First-principles data

## amorphous SiO₂ with 4.1 OH/nm², trichloro(cyclopentadienyl)hafnium adsorbed on a full inhibitor layer of (dimethylamino)trimethylsilane (bound by SiMe3(NMe2) + H* → SiC3H9* + C2H7N; 2.8 per nm²), less one molecule per cell,, 1.45 nm² surface unit cell
r2SCAN+rVV10 results
remark: one patch of a glass that a learned potential made; the slab has a lower form
nearest-neighbour distance from the molecule's Cl to surface Si: 3.58 Å
vertical position of the precursor's Hf atom relative to the topmost non-hydrogen atom of the unperturbed layer, positive above: 0.9 Å
q_Bader of the adsorbed molecule: 0.01 e